Calculated properties

potassium manganese fluoride (KMnF3), (100) film, t ≈ 9 Å, outermost F atoms replaced with Cl | r2SCAN | conduction band minimum below the vacuum level 3.31 eV
MgZrN2 (space group #62), (100) surface, film thickness 9.6 Å | HISS | conduction band minimum below the vacuum level 1.82 eV
ordered Cd0.8Hg0.2Se0.2Te0.8 (space group #44), (010) surface, film thickness 11.4 Å | PBEsol | conduction band minimum below the vacuum level 4.40 eV
SrInBF6 (space group #1), sheet, 1 monolayer | rVV10 (remark: doubtful) | conduction band minimum below the vacuum level 3.84 eV
BaLaNO (space group #29), (100) surface, film thickness 11.1 Å | HSE06 | conduction band minimum below the vacuum level 1.03 eV
MgBi2Te4 (space group R-3m), sheet, 1 layer | rVV10 | conduction band minimum below the vacuum level 4.34 eV
Mg2SSe (space group Pmmn), (010) surface, 10.6 Å film | LDA | conduction band minimum below the vacuum level 3.26 eV
TiGeO4 (space group #119), (100) surface, film thickness 5.6 Å | r2SCAN+SOC | conduction band minimum below the vacuum level 4.30 eV